First-principles data

ordered Ag8Si0.5Ge0.5 in C2/m; vdW-DF3-opt1 (remark: doubtful: it includes the strain energy of another functional's geometry); energy of mixing ΔE_mix (reference states: Ag8Ge and Ag8Si, both in space group I4/mmm) 0.239 meV/atom